{"compound": "Y₂In₂Al", "space_group": "#127", "method": "r²SCAN", "dNN(In–Al) [angstrom]": 2.84, "dNN(Y–In) [angstrom]": 3.09}
{"compound": "Cu₅Au₂Ge", "space_group": "#139", "method": "r²SCAN", "first-neighbor distance r(Cu–Cu) [angstrom]": 2.50, "dNN(Cu–Ge) [angstrom]": 2.50, "dNN(Cu–Au) [angstrom]": 2.67}